DFT results

1. ordered AlBr$_{1.5}$Cl$_{1.5}$ (space group P31m): r2SCAN+rVV10 net magnetic moment μ 0.00 μB/atom